interstitial H in amorphous In-Si oxide (In:Si = 5:1), 155-atom sample no. 3; HISS + transition-state theory with r2SCAN prefactors (remark: a learned potential made the glass; the activation energy is too high, to judge by measurements on In-Ga-Zn oxides); common logarithm of the defect's effective diffusion coefficient in cm² s⁻¹, 400 °C, EF = EC, trapping at charge -1 included: -12.7
α-cristobalite SiO2(101) with OSiMe3 and OH coverages of 2.4 and 2.4 nm⁻², surface C atom (bonded to 3 H, and to C of the adsorbate; 1.0 Å below the adsorbate-free surface's top heavy atom) beside reacted CH2 (turned into C2H5 (with CH3 from the slab, on Si)), coverage 0.61 per nm²; r2SCAN on r2SCAN+rVV10 geometries (remark: one of several forms of this termination; other products may be lower); net Bader charge of the carbon atom in the ground state: 0.01 e; Bader charge on C in the core-hole state, including the charge of the hole: -1.08 e
interfacial N dangling bond backed by three Ga, with F added, in SiO2 on the polar faces of Al0.25Ga0.75N, 1.1 Å into the Al0.25Ga0.75N from interface 2, the N face, (000-1), of Al0.25Ga0.75N against SiO2; hybrid DFT (HSE06) (remark: one site in one model; the site was built around H, so may be tight; a lower structure may be missing; not checked against measurements); energy released on binding a free F atom, with the defect in charge state 0 both before and after: 1.91 eV; energy released on binding a free F atom with the Fermi level in the middle of the Al0.25Ga0.75N band gap: 1.91 eV
a-GaZnO (Ga:Zn = 1:5), Ga atom (with a share of the trapped electrons; neighbours O at 1.85, 1.89 and 1.92 Å; nearest metal Zn at 2.47 Å; 4.17 Å from the defect) at interstitial H (charge -1; as a hydroxyl; nearest metals Zn at 2.4 Å, Ga at 2.4 Å, Zn at 2.5 Å, Zn at 2.7 Å and Zn at 2.7 Å); LAK on r2SCAN geometries (remark: such values missed their lab check; a learned potential made the glass; metals trap two of the electrons, and in HSE06 such forms are almost never as stable as charge +1; includes a lasting rearrangement of the glass); ⁷¹Ga quadrupolar coupling constant C_Q: -19.4 MHz; EFG tensor asymmetry: 0.55
h-boron nitride (P6_3/mmc), boron–boron defect pair (B_N–B_N), at the measured lattice, charge -1, spin 1/2, about Cs symmetry, nucleus: B with 4 B at 1.56 to 1.82 Å, part of the defect and with the most spin, mean of 2 alike; DD-PBE0 on HSE06 geometries; isotropic hyperfine parameter a for ¹¹B: -5.54 MHz; dipolar hyperfine coupling T of ¹¹B (A∥ = a_iso + 2T): 12.9 MHz; ¹¹B quadrupolar coupling constant CQ: -2.63 MHz; Voronoi spin population of the atom: 0.191 electrons
reaction WH2Cp2* → WHCp2* + H* on W(110); optB88-vdW//rev-vdW-DF2 (remark: the same calculation in rev-vdW-DF2 missed its lab check; an adsorbate's ring lies on the surface, and has nearly left its metal; it probably has a faster way to split); energy barrier for the surface reaction from the adsorbed initial state: 0.30 eV
monoclinic HfO2 (P21/c), Ba on Hf's site next to interstitial Cu, charge +1, spin 1, about C1 symmetry, nucleus: O with 1 O at 2.04 Å and 4 Hf at 2.14 to 2.75 Å, 4.88 Å from the atom with the most spin; hybrid DFT (HSE06); isotropic ¹⁷O HFCC: -41.3 MHz; anisotropic ¹⁷O hyperfine coupling constant b (A∥ = a + 2b): -42.7 MHz; ¹⁷O quadrupole coupling constant: -7.20 MHz; asymmetry parameter of the electric-field-gradient (EFG) tensor: 0.07; Voronoi spin population of the atom: 0.513 electrons; s contribution to the site's PAW-sphere spin magnetisation: 0.013 electrons
gas-phase protolysis Si(CH3)3(N(CH3)2) + CH3CH2OH → Si(CH3)2(N(CH3)2)(OCH2CH3) + CH4; CCSD(T)//ωB97X-D3(BJ); ΔrH(298 K): -122.0 kJ/mol
nitrogen-substituted ZrO2 in the antipolar orthorhombic Pbca structure (3.12% of anion sites substituted, compensating vacancies on 1.56% of oxygen sites), clamped to the polar phase's (111) plane at -2% biaxial strain, in its own lowest orientation, Zr32O61N2 cell; r2SCAN+rVV10 (remark: not checked against measurements); shortest lattice parameter of the pseudocubic cell: 5.016 Å; pseudocubic lattice parameter bpc, with apc ≤ bpc ≤ cpc: 5.065 Å; largest of the three pseudocubic cell lengths: 5.220 Å
a-GaZnO (Ga:Zn = 5:1), O atom (bonded to 3 Ga; to 4 Ga without the defect; 2.95 Å from the defect) at an O vacancy (charge +2; the missing O was bonded to 3 Ga; nearest metals Ga at 2.3 Å, Ga at 2.3 Å, Ga at 2.9 Å, Ga at 3.0 Å and Zn at 3.3 Å); DFT (r2SCAN) (remark: such values missed their lab check; a learned potential made the glass; includes a lasting rearrangement of the glass); ¹⁷O C_Q: 5.54 MHz; EFG tensor asymmetry: 0.59
Pca2₁ Hf0.5Zr0.5O2 with 6.25% Ba on cation sites, compensated by vacancies on 3.12% of O sites, (111) film at -2% biaxial strain, one quasi-random Hf15Zr15Ba2O62 cell, uniform polarization reversal with oxygen crossing the cation planes, through Pbcm; r2SCAN+rVV10 (remark: this method missed its lab check; real films switch at far lower fields); forward intrinsic coercive field (maximum-slope estimate from the switching path): 15.1 MV/cm; theoretical intrinsic coercivity from the steepest slope of the polarization-reversal path, backward: 16.1 MV/cm
single oxygen vacancy near the interface between (100)-oriented orthorhombic Hf0.5Zr0.5O2 and the amorphous Al2O3 beneath it, 5.1 Å into the amorphous Al2O3 from interface 1, at a site bonded to 3 Al; DFT (r2SCAN) (remark: one site in one model; a nearby site is lower; a lower state of another sort isn't counted; a lower structure may be missing; the same calculation in HSE06 missed its lab check); CTL (+2/0) relative to the o-Hf0.5Zr0.5O2 VBM: 3.68 eV
MgZnO2:Ta (space group Pmc2₁) with Ta substituting 6.25% of Mg, [Ta_Mg] = 1.3×10²¹ cm⁻³, ordered alloy, periodic array of neutral dopants, at the undoped r2SCAN lattice, site symmetry 1, no spin-orbit coupling; HSE06 on r2SCAN geometries (remark: not checked against measurements; another form is close in energy, and other methods may prefer it); theoretical center of gravity of the in-gap impurity band relative to the valence-band maximum: 2.70 eV; theoretical E_bottom(in-gap impurity band) − EV: 2.48 eV; theoretical upper edge of the in-gap impurity band relative to the VBM: 2.74 eV; filling factor of the impurity band within the energy gap: 100 %; weight of the in-gap impurity states on the Ta site: 32 %; weight of the in-gap impurity band on the neighbors of Ta: 16 %
non-crystalline La2Hf2O7, reaction Hf-O + NH3 → Hf-NH2 + H-O of one molecule with one Hf-O bond, at one 2.03 Å bond picked for a low transition state, with the attacked Hf bonded to 6 O, and the leaving O to 1 Hf and 3 La at angles of 87°, 95° and 96° to the bond, in the product; r2SCAN+rVV10 (remark: a learned potential made the glass; other bonds change too; the attacked bond doesn't fully break); distance of the departing oxygen atom from the attacked hafnium atom: 2.41 Å; separation between the Hf under attack and the incoming molecule's N: 2.26 Å; interatomic distance between the reacting molecule's N and the migrating H: 2.35 Å; O···H distance (leaving atom to transferred atom): 0.97 Å
gaseous SnF2Cl2, name: dichlorodifluorotin; binary-encounter-Bethe (BEB) theory on G0W0 levels//ωB97X-D3(BJ) (remark: not checked against measurements); electron-impact TICS at 15 eV: 0.588 Å²; electron-impact TICS at 20 eV: 3.03 Å²; electron-impact TICS at 30 eV: 6.78 Å²; electron-impact TICS at 50 eV: 10.2 Å²; electron-impact TICS at 70 eV: 11.2 Å²; electron-impact TICS at 100 eV: 11.2 Å²
a-InGaO (In:Ga = 2:1), O atom (neighbours Ga at 1.87 Å (which has 4 O), Ga at 1.88 Å (4 O), In at 2.15 Å (5 O); 1.97 Å from the defect) at an O vacancy (charge 0; the missing O was bonded to 3 In and 1 Ga; nearest metals In at 1.7 Å, In at 2.0 Å, Ga at 2.2 Å, In at 2.7 Å and Ga at 3.3 Å); r2SCAN with half a core hole (remark: such values missed their lab check; a learned potential made the glass; includes a lasting rearrangement of the glass); ΔE_onset (O K-edge XAS, relative to the same atom without the defect): 0.36 eV; O K-edge absorption centroid shift relative to the same atom without the defect: -0.05 eV
wurtzite AlN (P63mc), Os on Al's site, charge 0, spin 1/2, about Cs symmetry, nucleus: Os with 4 N at 2.00 to 2.14 Å, part of the defect and with the most spin; r2SCAN on HSE06 geometries; Voronoi spin population of the atom: 0.623 electrons
beta-silicon nitride, vacancy–hydrogen defect pair (V_N–H_i), on the N site with 3 Si neighbours at a mean 1.73 Å, net spin 1 μB at charge +1 and 0 μB at charge 0, in a metastable form at charge +1; DFT (r2SCAN) (remark: one charge is never the lowest (negative U); such energies were too low in their lab check); vertical photoluminescence energy for electron capture at charge +1: 3.11 eV; vertical photoionisation energy for hole release from charge state +1: 1.88 eV
a shorted capacitor of tetragonal (P4mm) BaTiO3 (001) on SrO-ended SrRuO3(001) and under Pd(001), 17 cation planes thick, ending in TiO2, cubic perovskite SrRuO3 and fcc Pd strained to fit the film, abrupt single-domain model, polarized away from the top interface, planes counted from the interface that the polarization points away from; r2SCAN+rVV10 (remark: not checked against measurements); electronic density of states D(EF) in cation layer 1: 0.10 per eV per cation; electronic density of states D(EF) in cation layer 2: 0.011 per eV per cation; electronic density of states D(EF) in cation layer 3: 0.0072 per eV per cation; electronic density of states D(EF) in cation layer 4: 0.00025 per eV per cation; electronic density of states D(EF) in cation layer 5: 0.00034 per eV per cation; electronic density of states D(EF) in cation layer 6: 5.6e-06 per eV per cation
bare Mo(110), band of the antisymmetric deformation of CH3 bonded to three Mo (2 modes per cell) at the reacting site after the step AlMe3 → AlMe2* + Me*, 1.1 nm² cell; rev-vdW-DF2 (remark: not checked against measurements; the product may have lower forms); infrared band strength per cell for out-of-plane polarisation: 1.9 km/mol
aqueous cleavage of the Si-O bond of SiF3-OAl(OH)3⁻ (a cluster model of a silicate of Al) by acid hydrolysis with H3O⁺, 3 further explicit waters, etchant at 1 mol/L, associative path; ωB97M-V/C-PCM//B3LYP-D4 (remark: this method missed its lab check; the change with temperature is unreliable; the metal has fewer neighbors than in many solids, so may react far more easily than its film; the metal may hold too few waters; forms with a further bridge, which can be much lower, were left out); log10 of the reaction rate per bond in 1/s from the Eyring equation at 80 °C with 1 M etchant: 5.1; log10 of the reaction rate per bond in 1/s from the Eyring equation at 160 °C with 1 M etchant: 6.4
amorphous In-Ga-Zn oxide (In:Ga:Zn = 3:2:1), In atom (with a share of the trapped electrons; neighbours O at 2.11, 2.18, 2.21 and 2.37 Å; nearest metal In at 2.88 Å; 5.15 Å from the defect) at interstitial H (charge -1; as a hydroxyl; nearest metals Zn at 2.4 Å, Zn at 2.6 Å, Ga at 2.7 Å, In at 2.7 Å and In at 3.0 Å); r2SCAN ΔSCF (remark: not checked against measurements; a learned potential made the glass; metals trap two of the electrons, and in HSE06 such forms are almost never as stable as charge +1; includes a lasting rearrangement of the glass; without the cell's charged background, about 0.2 eV higher per unit of positive charge); EB(In 3d) − ⟨EB(In 3d, defect-free film)⟩: -0.09 eV
TiSi2 (Cmcm), randomly placed interstitial O atoms, 12.1 per 100 lattice sites, begun on the site that a later DFT search found, atoms at rest, averaged over directions; LDA + Kubo-Greenwood on PBEsol geometries (remark: not checked against measurements); ρ_res: 204 μΩ cm; residual electrical resistivity normalized by defect concentration: 17 μΩ cm per % of sites
amorphous In2O3 (a-In2O3), In atom (bonded to 5 O; 2.60 Å from the defect) at two interstitial H from a split H2 (charge 0; as one H on metal and a hydroxyl; the metals nearest to either H are In at 1.9 Å, In at 2.1 Å, In at 2.6 Å, In at 2.6 Å and In at 3.1 Å); DFT (r2SCAN) (remark: such values missed their lab check, which had only other elements; a learned potential made the glass; includes a lasting rearrangement of the glass); C_Q (e²qQ/h) of ¹¹⁵In: -324 MHz; EFG tensor asymmetry: 0.60
bare MgO(100) surface with no adsorbates, gain peak (mostly the rock of CH3 bonded to N; the higher in wavenumber of 2 such) in the infrared difference spectrum (after less before, reacting groups only, field normal to the surface, 20 cm-1 line width) of the step SiMe3(NMe2) → SiMe3* + NMe2*, 1.4 nm² cell; r2SCAN+rVV10 (remark: such values missed their lab check in r2SCAN+rVV10; the product may have lower forms); wave number (harmonic): 1228 cm^-1
F-modified TiN(100) (22.4 F nm⁻² added to the bare surface), recoil ejection of TiF from the surface, kick along the outward normal to the group TiF as a whole, which has 5 Ti-N bonds to the surface and whose Ti lies 1.77 Å below the highest atom, 0.71 nm² cell at 0 K; PBEsol on r2SCAN geometries (remark: not checked against measurements); frozen-fragment dissociation energy for loss of neutral TiF: 10.59 eV
alpha-Al2O3 (R-3c), Pt on Al's site, charge 0, spin 1/2, about C1 symmetry, nucleus: O with 3 Al at 1.81 to 1.96 Å and 1 Pt at 2.19 Å, 2.19 Å from the atom with the most spin; DD-PBE0 on HSE06 geometries; isotropic ¹⁷O HFCC: -99.1 MHz; anisotropic ¹⁷O hyperfine coupling constant b (A∥ = a + 2b): -26.7 MHz; ¹⁷O quadrupole coupling constant: 2.31 MHz; Voronoi spin population of the atom: 0.152 electrons
inverse spinel zinc orthostannate (P4_122), ruthenium-for-tin substitution (Ru_Sn); DD-RSH-CAM (remark: less sure for a partly filled d or f shell; the host's gap may be too wide); donor level (0/1+) above Ev: 2.64 eV; donor level (0/1+) below Ec: 2.14 eV; acceptor level (1−/0) above Ev: 4.03 eV; acceptor level (1−/0) below Ec: 0.75 eV
a-InZnO (In:Zn = 1:3), O atom (bonded to 4 Zn; 3.13 Å from the defect) at an O vacancy with one H 4.1 Å away (charge -1; as H on metal; the missing O was bonded to 1 In and 3 Zn; the metals nearest to the vacant site are In at 1.4 Å, Zn at 1.8 Å, Zn at 2.1 Å, Zn at 2.7 Å and Zn at 3.3 Å); HSE06 on r2SCAN geometries (remark: such values missed their lab check; a learned potential made the glass; it may ionize in a larger cell; metals trap two of the electrons, and in HSE06 such forms are almost never as stable as charge +1); ¹⁷O C_Q: -2.25 MHz
ditantalum nitride (Ta2N) (P-3m1), isolated 0.7 nm thick (01-11) slab, 9 atomic layers, both faces Ta-terminated and cut 0.18 Å above the next N layer; RPBE on rescaled r2SCAN geometries (remark: not checked against measurements); formation energy per atom relative to the parent bulk crystal at 0 K: 0.385 eV/atom; effective surface energy γ_eff at 0 K (excess energy per nominal area): 1.59 J m-2
gaseous Al(iPr)Cl2, name: dichloro(isopropyl)aluminium; binary-encounter-Bethe (BEB) theory on G0W0 levels//ωB97X-D3(BJ) (remark: this method missed its lab check); maximum total electron-impact ionization cross section: 18.4 Å²
prereaction complex for gas-phase formation of RhH2(SH)(CO)3 from RhH(CO)3 and H2S by oxidative addition (OA), singlet; r2SCAN-D4//ωB97X-D3(BJ) (remark: not checked against measurements); ΔH(298 K) relative to separated reactants: -40.6 kJ/mol